Crystal, System, Theory, Result
Pca2₁ HfO2, "in-plane cell vectors of the polar phase's (111) plane scaled by 0% biaxial strain, own orientation of lowest energy", r2SCAN+rVV10, effective coordination number of Hf 6.8; average bond length of Hf 2.132 Å; effective coordination number of O 3.4; average bond length of O 2.131 Å
Pca2₁ Hf0.5Zr0.5O2, "on a (111) polar-phase template at -3% epitaxial strain, in its own energetically favored orientation, one Hf16Zr16O64 quasirandom configuration", r2SCAN+rVV10, effective coordination number of Hf 6.7; average bond length of Hf 2.110 Å; effective coordination number of Zr 6.8; average bond length of Zr 2.123 Å; effective coordination number of O 3.4; average bond length of O 2.115 Å